Simulation summary

According to DFT-PBE, an O-for-N substitution (O_N) (site 1 of 2) in beta-Si₃N₄ (1 out of 16) (remark: doubtful) has a total magnetization of the cell of 0.106 Bohr magnetons and a highest spin magnetic moment among all atomic sites of 0.009 Bohr magnetons. According to rev-vdW-DF2, a free-standing 2D crystal of 1T-HfS₂ (space group No. 164) (2L) has a VBM depth below vacuum of 6.56 eV.